Simulation summary

When hcp Ho is calculated with r2SCAN meta-GGA (remark: 4f moments left out; the magnetic order is undecided), the maximum local magnetic moment is 0.34 μ_B, the net magnetization is 0.22 T, the unsigned degree of spin polarisation at E_F is 1 % and the energy by which FM order is favored over the best competing order is 4 meV per magnetic atom. Experiment gives it an ordered moment of 9.5 μB (hexagonal, for Ho, neutron diffraction) and a saturation magnetisation of 3.87 T.

When Ag4BeGa3(SO4)8 (#1) is calculated with r²SCANh (remark: the magnetic order is undecided), the maximum local magnetic moment is 0.51 μ_B and the net magnetization is 0.02 T.

We ran r²SCAN+rVV10 on AgTe2 (#12) and found that its Wulff-shape surface energy Σγ_hkl A_hkl/ΣA_hkl is 0.376 J m⁻², its surface area fraction of the dominant form on the equilibrium crystal shape is 23 %, its flatness of the crystal's equilibrium form is 1.13, its elongation of the Wulff polyhedron is 1.2, its sphericity of the Wulff shape is 0.93 and its formation energy E_f of 5 nm NPs is 0.088 eV/atom.

We ran r²SCAN, against HSE06's band edges on the Pd interstitial in moganite-type AlPO4 (#13) and found that its E_C − E_D is 3.84 eV, its acceptor level above the VBM is 6.41 eV and its depth of the defect's deepest level from the nearer band edge is 3.84 eV.